DFT results

Calculations on tetragonal Cu₂ZnBr₄ (P4̄2m) with HISS yield a Debye temperature derived from elastic moduli of 173.2 K.